Calculated properties

CsRb2At3 (P-3m1, No. 164) was studied in DFT (PBEsol), where its C13 equals 8.32 GPa, its C33 equals 12.52 GPa, its C44 equals 8.04 GPa, its Poisson's ratio νH in the Hill approximation equals 0.304, its longitudinal sound speed in the polycrystalline material equals 1.808 km s⁻¹ and its transverse wave speed cT in a polycrystalline solid equals 0.958 km s⁻¹.
Within DFT (r2SCAN), CdAlSbSe (R3m, No. 160) ((0001) plane strained biaxially by -3%) is found to have a lowest Γ-point phonon frequency excluding acoustic modes (imaginary reported as negative) of 42.79 cm^-1.